DFT results

With a collision-limit estimate on r²SCAN-D4//PBE0-D3(BJ), we obtain for the gas-phase reaction Te(vinyl)2 → Te(vinyl) + vinyl (remark: not checked against measurements) a log10 of an upper bound on the high-pressure rate constant in s⁻¹ (200 °C) of -7.6, a log10 of an upper bound on the high-pressure rate constant in s⁻¹ (300 °C) of -3.0 and a log10 of an upper bound on the high-pressure rate constant in s⁻¹ (400 °C) of 0.2.
Calculations on the gas-phase reaction LaBr3 → LaBr2 + Br with a collision-limit estimate on PBE0-D3(BJ) (remark: not checked against measurements) yield a log10 of an upper bound on the high-pressure rate constant in s⁻¹ (200 °C) of -32.9, a log10 of an upper bound on the high-pressure rate constant in s⁻¹ (300 °C) of -24.2 and a log10 of an upper bound on the high-pressure rate constant in s⁻¹ (400 °C) of -18.1.
With a collision-limit estimate on PBE0-D3(BJ), we obtain for the gas-phase reaction Se(NEtMe)2 → Se(NEtMe) + NEtMe (remark: not checked against measurements) a log10 of an upper bound on the high-pressure rate constant in s⁻¹ (200 °C) of 2.5, a log10 of an upper bound on the high-pressure rate constant in s⁻¹ (300 °C) of 5.6 and a log10 of an upper bound on the high-pressure rate constant in s⁻¹ (400 °C) of 7.8.
With a collision-limit estimate on PBE0-D3(BJ), we obtain for the gas-phase reaction Si(NHMe)4 → Si(NHMe)3 + NHMe (remark: not checked against measurements) a log10 of an upper bound on the high-pressure rate constant in s⁻¹ (200 °C) of -25.6, a log10 of an upper bound on the high-pressure rate constant in s⁻¹ (300 °C) of -17.5 and a log10 of an upper bound on the high-pressure rate constant in s⁻¹ (400 °C) of -11.9.
Calculations on the gas-phase reaction PH3 → PH2 + H with a collision-limit estimate on ωB97M(2)//PBE0-D3(BJ) (remark: not checked against measurements) yield a log10 of an upper bound on the high-pressure rate constant in s⁻¹ (200 °C) of -21.4, a log10 of an upper bound on the high-pressure rate constant in s⁻¹ (300 °C) of -14.7 and a log10 of an upper bound on the high-pressure rate constant in s⁻¹ (400 °C) of -10.0.
Calculations on the gas-phase reaction Ti(OMe)3(OEt) → Ti(OMe)3 + OEt with a collision-limit estimate on PBE0-D3(BJ) (remark: not checked against measurements) yield a log10 of an upper bound on the high-pressure rate constant in s⁻¹ (200 °C) of -19.7, a log10 of an upper bound on the high-pressure rate constant in s⁻¹ (300 °C) of -12.4 and a log10 of an upper bound on the high-pressure rate constant in s⁻¹ (400 °C) of -7.3.
Calculations on the gas-phase reaction Sb(SH)3 → Sb(SH)2 + SH with a collision-limit estimate on r²SCAN-D4//PBE0-D3(BJ) (remark: not checked against measurements) yield a log10 of an upper bound on the high-pressure rate constant in s⁻¹ (200 °C) of -9.4, a log10 of an upper bound on the high-pressure rate constant in s⁻¹ (300 °C) of -4.7 and a log10 of an upper bound on the high-pressure rate constant in s⁻¹ (400 °C) of -1.4.
Calculations on the gas-phase reaction Sb(NMe2)3 → Sb(NMe2)2 + NMe2 with a collision-limit estimate on r²SCAN-D4//PBE0-D3(BJ) (remark: not checked against measurements) yield a log10 of an upper bound on the high-pressure rate constant in s⁻¹ (200 °C) of -2.2, a log10 of an upper bound on the high-pressure rate constant in s⁻¹ (300 °C) of 1.7 and a log10 of an upper bound on the high-pressure rate constant in s⁻¹ (400 °C) of 4.4.
Calculations on the gas-phase reaction BiH2 → BiH + H with a collision-limit estimate on ωB97M-V//PBE0-D3(BJ) (remark: not checked against measurements; spin-orbit coupling is treated only roughly) yield a log10 of an upper bound on the high-pressure rate constant in s⁻¹ (200 °C) of -7.5, a log10 of an upper bound on the high-pressure rate constant in s⁻¹ (300 °C) of -3.6 and a log10 of an upper bound on the high-pressure rate constant in s⁻¹ (400 °C) of -0.8.
With a collision-limit estimate on ωB97M-V//PBE0-D3(BJ), we obtain for the gas-phase reaction SiF3(hfac) → SiF3 + hfac (hfac: hexafluoroacetylacetonato) (remark: not checked against measurements) a log10 of an upper bound on the high-pressure rate constant in s⁻¹ (200 °C) of -29.6, a log10 of an upper bound on the high-pressure rate constant in s⁻¹ (300 °C) of -20.8 and a log10 of an upper bound on the high-pressure rate constant in s⁻¹ (400 °C) of -14.6.
Calculations on the gas-phase reaction Si(NMe2)4 → Si(NMe2)3 + NMe2 with a collision-limit estimate on CCSD(T)//PBE0-D3(BJ) (remark: not checked against measurements) yield a log10 of an upper bound on the high-pressure rate constant in s⁻¹ (200 °C) of -24.5, a log10 of an upper bound on the high-pressure rate constant in s⁻¹ (300 °C) of -16.5 and a log10 of an upper bound on the high-pressure rate constant in s⁻¹ (400 °C) of -10.9.
Calculations on the gas-phase reaction LaCp3(OH2) → LaCp3 + H2O with a collision-limit estimate on CCSD(T)//PBE0-D3(BJ) (remark: not checked against measurements) yield a log10 of an upper bound on the high-pressure rate constant in s⁻¹ (200 °C) of 10.0, a log10 of an upper bound on the high-pressure rate constant in s⁻¹ (300 °C) of 11.0 and a log10 of an upper bound on the high-pressure rate constant in s⁻¹ (400 °C) of 11.7.
With a collision-limit estimate on ωB97M-V//PBE0-D3(BJ), we obtain for the gas-phase reaction Hf(CF3)(NMe2)3 → Hf(NMe2)3 + CF3 (remark: not checked against measurements) a log10 of an upper bound on the high-pressure rate constant in s⁻¹ (200 °C) of -21.5, a log10 of an upper bound on the high-pressure rate constant in s⁻¹ (300 °C) of -14.3 and a log10 of an upper bound on the high-pressure rate constant in s⁻¹ (400 °C) of -9.3.
Calculations on the gas-phase reaction MoCl5 → MoCl4 + Cl with a collision-limit estimate on ωB97M-V//PBE0-D3(BJ) (remark: not checked against measurements) yield a log10 of an upper bound on the high-pressure rate constant in s⁻¹ (200 °C) of -1.3, a log10 of an upper bound on the high-pressure rate constant in s⁻¹ (300 °C) of 1.8 and a log10 of an upper bound on the high-pressure rate constant in s⁻¹ (400 °C) of 4.0.
Calculations on the gas-phase reaction [Sr(NEt2)2]2 → 2 Sr(NEt2)2 with a collision-limit estimate on ωB97M-V//PBE0-D3(BJ) (remark: not checked against measurements) yield a log10 of an upper bound on the high-pressure rate constant in s⁻¹ (200 °C) of -4.0, a log10 of an upper bound on the high-pressure rate constant in s⁻¹ (300 °C) of 0.5 and a log10 of an upper bound on the high-pressure rate constant in s⁻¹ (400 °C) of 3.7.
Calculations on the gas-phase reaction SnH2(NCMe) → SnH2 + MeCN (NCMe: acetonitrile) with a collision-limit estimate on CCSD(T)//PBE0-D3(BJ) (remark: not checked against measurements) yield a log10 of an upper bound on the high-pressure rate constant in s⁻¹ (200 °C) of 10.3, a log10 of an upper bound on the high-pressure rate constant in s⁻¹ (300 °C) of 11.4 and a log10 of an upper bound on the high-pressure rate constant in s⁻¹ (400 °C) of 12.1.